We ran HISS on TaTiMo2 (space group Cmmm) (with the lattice vectors of TaWMo2) and found that its computed bandgap is 0.00 eV.

When Ag2HgPbS2Se2 (space group Fmm2) is calculated with r²SCAN+rVV10, the atomic volume is 26.6 Å³/atom.

When RbAgPo (space group P4/nmm) is calculated with LDA, the E_form is -0.47 eV/atom.

When SnTe (space group Pnma) (at 1 GPa) is calculated with HSE06, the computed bandgap is 0.28 eV. Experimentally, SnTe (NaCl type, Fm-3m) at ambient pressure has a band gap of 0.3 eV.

We ran r2SCAN on MgCd3SeS3 (space group Amm2) and found that its E_form is -1.00 eV/atom.

When Ti3Pt2NiGa3 (space group P-62m) is calculated with r2SCAN, the ρ_calc is 9.997 g cm⁻³, the mean nearest-neighbour distance is 2.567 Å, the cell parameter a is 7.149 Å, the c-axis lattice parameter is 3.008 Å and the mean Ti-site bond distance (CN = 13) is 2.825 Å.

When Ca4Bi6O13 (space group Amm2) (at 10 GPa) is calculated with MACE-MPA-0+D3(BJ) (machine-learned potential) (remark: without LO-TO splitting), the highest-frequency Γ mode without LO–TO splitting is 730 cm-1.

We ran MN12-SX on LiSr2NSe (space group P4/mmm) (on the lattice of LiSr2NTe) and found that its computed direct band gap is 1.254 eV.